Computed values

[DFT-HSE06] O6Ta2V in C2/m: shortest interatomic contact = 1.814 angstrom